First-principles data

We ran HSE06-D3(BJ) on r²SCAN+rVV10 geometries on a bilayer of MoSSe (Se-Mo-S from the bottom) on MoSe2 midway between AbA BcB and AbA CaC stacking (atomic planes listed from the bottom, A/B/C for anions, layers strained to share one in-plane unit cell) (remark: not checked against measurements; sensitive to the layer spacing, which this method didn't relax) and found that its relative energy with respect to AbA BcB stacking is 26.76 meV per unit cell. When cyclo[C(CHC)CHCHCHCH]* → CHCHCHC(CH)CHC* on Rh(111) is calculated with r²SCAN+rVV10//rev-vdW-DF2 (remark: not checked against measurements; the slab's lower magnetic state isn't used), the surface reaction energy ΔE, each adsorbate in its own cell is 0.51 eV. We ran HSE06 on r²SCAN geometries on an O atom (bonded to 1 In, 1 Ga and 1 Zn; 3.25 Å from the defect) at interstitial H (charge +1; as a hydroxyl; nearest metals Zn at 2.4 Å, Zn at 2.4 Å, In at 2.6 Å, Zn at 2.8 Å and Zn at 2.9 Å) in amorphous In-Ga-Zn-O (In:Ga:Zn = 3:1:1) (remark: such values missed their lab check; a learned potential made the glass) and found that its ¹⁷O quadrupole coupling constant (C_Q) is 4.47 MHz. We ran r²SCAN+rVV10//rev-vdW-DF2 on Pt(111) slab with a NH2 adsorbate layer (A = 1.29 nm²) (remark: a forced packing, past saturation; the thin slab's top layer has slid) and found that its E_f per adsorbate at 14.8 nm⁻² (average, referenced to NH3(g) and H2(g)) is 1.05 eV. When polar orthorhombic (Pca21) ZrO2 with Ti on 6.25% of the cation sites ((111) epitaxial film, biaxial strain of -1%, alloy modelled by one Zr30Ti2O64 SQS, spatially uniform switching by oxygen transit through the metal planes, via Pbcm) is calculated with DFT-LDA (remark: the same calculation in r2SCAN+rVV10 missed its lab check; real films switch at far lower fields), the intrinsic coercive field from the maximum slope of the switching path, forward is 13.7 MV/cm and the intrinsic switching field from the maximum slope of the energy path, backward is 13.6 MV/cm. We ran r²SCAN+rVV10//rev-vdW-DF2 on the reaction of adsorbed hfac with adsorbed N2H4 to give adsorbed Hhfac and adsorbed NH2NH on Cu(111) (Hhfac: hexafluoroacetylacetone (enol), hfac: hexafluoroacetylacetonate) (remark: not checked against measurements) and found that its surface reaction energy ΔE, each adsorbate in its own cell is 0.35 eV. When the gas-phase reaction Ti(NEtMe)(OMe)3 → Ti(OMe)3 + NEtMe is calculated with a collision-limit estimate on CCSD(T)//PBE0-D3(BJ) (remark: not checked against measurements), the log10(k∞,max/s⁻¹) at 200 °C is -12.0, the log10(k∞,max/s⁻¹) at 300 °C is -6.2 and the log10(k∞,max/s⁻¹) at 400 °C is -2.1. When the Ti-N bond-breaking reaction in wet etching of an oxidized titanium nitride surface (modeled as the cluster Ti(OH)3-NH2) by aqueous HF2⁻ (3 extra explicit H2O, [etchant] = 1 M, incoming ligand coordinates to the metal first) is calculated with ωB97M-V/SMD//B3LYP-D4 (remark: this method missed its lab check; the change with temperature is unreliable; the metal has fewer neighbors than in many solids, so may react far more easily than its film; the metal may hold too few waters; ωB97M-V's barriers on metals are below measured ones), the activation free energy at 80 °C (largest rise from the reactants or any earlier minimum) is 25.8 kJ/mol and the log10 k (Eyring, per bond, k in s⁻¹, 80 °C, 1 M etchant) is 9.1. When an H atom (of a hydroxyl; nearest O at 0.981 and 1.80 Å; its O has Ga at 2.02 Å (which has 6 O), In at 2.23 Å (5 O), In at 2.48 Å (5 O)) at interstitial H (charge +1; as a hydroxyl; nearest metals In at 2.3 Å, Ga at 2.4 Å, In at 2.5 Å, Ga at 2.6 Å and Ga at 2.9 Å) in amorphous-phase InGaZnO4 is calculated with HSE06 on r²SCAN geometries (remark: such values missed their lab check, which had only other elements; a learned potential made the glass), the nuclear quadrupole coupling constant C_Q of ²H is 0.243 MHz and the electric field gradient asymmetry parameter is 0.03. When the gas-phase dissociation InH2(NEtMe) → InH(NEtMe) + H is calculated with B2GP-PLYP-D3(BJ)//ωB97X-D3(BJ) (remark: not checked against measurements), the BDE(0 K) is 2.94 eV. We ran r²SCAN+rVV10 on MoCl5 adsorbed on a full inhibitor layer of acetylacetone (enol) (bound by Hacac → C5H7O2* + ½ H2; 2.7 per nm²) on clean W(110) surface (supercell area of 1.48 nm²) (remark: the inhibitors move aside, over an unknown barrier) and found that its minimum interatomic distance between Cl of the adsorbed molecule and W of the substrate surface is 2.41 Å, its minimum interatomic distance between Mo of the adsorbed molecule and W of the substrate surface is 2.75 Å, its h(Mo) of the precursor above the uppermost heavy atom of the unperturbed layer is -1.0 Å and its Bader net charge of the adsorbate is -1.67 e. We ran r²SCAN+SOC on MgCu2-type Al2Sr (Fd-3m) (r2SCAN-relaxed structure) and found that its ⟨vF⟩ is 7.75 ×10⁵ m/s. We ran DFT (PBEsol) on Ag_5 cluster on the clean α-Al2O3(0001) surface (lowest-energy structure found, unreacted with the surface) (remark: the same calculation in r2SCAN+rVV10 missed its lab check; the flat form isn't level) and found that its per-atom dissociation energy of the supported cluster into isolated adatoms is 1.31 eV, its E_(N−1) + E1 − EN (adsorbed clusters and isolated adatom) is 1.28 eV, its formation energy per metal atom (reference: bulk metal) is 1.11 eV, its energy released per atom on forming the adsorbed cluster from free gas-phase atoms (positive if exothermic) is 1.98 eV and its dissociation energy into adsorbed 3-atom and 2-atom clusters is 1.24 eV. We ran r2SCAN meta-GGA on the divacancy in silicon (spin magnetic moments of 0 and 1 μB in charge states 0 and -1, respectively) (remark: may be a broken-symmetry spin state; the spin is unsure; such energies were too low in their lab check) and found that its Eem for electron capture at q = 0 (vertical, if radiative) is 0.14 eV, its optical ionization energy (vertical) for electron detrapping from charge -1 is 0.43 eV, its Eem for hole capture at q = -1 (vertical, if radiative) is 0.35 eV and its vertical excitation energy from the VBM to the defect level, initial charge state 0 is 0.64 eV. When a vacancy of O next to a vacancy of O in α-quartz GeO2 (P3121) (charge +1, spin 1/2, about C1 symmetry, nucleus: Ge with 3 O at 1.76 to 1.77 Å and 1 Ge at 2.56 Å, 2.56 Å from the atom with the most spin) is calculated with HSE06 hybrid DFT (remark: this charge is never the stable one; the isotropic part lacks core polarization), the isotropic ⁷³Ge hyperfine constant is -257 MHz and the anisotropic ⁷³Ge hyperfine coupling constant b (A∥ = a + 2b) is -8.25 MHz. We ran CCSD(T)//ωB97X-D3(BJ) on the gas-phase ion-pair formation e⁻ + MoO2FCl → MoOFCl⁺ + O⁻ + e⁻ (remark: not checked against measurements; some of this molecule's thresholds have a large triples correction) and found that its thermodynamic energy threshold E_thr at 0 K is 14.26 eV.